HSE06 on r2SCAN geometries predicts that an O atom (bonded to 2 In and 2 Ga; 3.37 Å from the defect) at an O vacancy (charge +2; the missing O was bonded to 2 In, 1 Ga and 1 Zn; nearest metals In at 2.3 Å, Zn at 2.4 Å, In at 2.5 Å, Ga at 2.8 Å and Zn at 3.3 Å) in a-InGaZnO4 (remark: such values missed their lab check; a learned potential made the glass) has an oxygen-17 quadrupolar coupling C_Q of -2.43 MHz.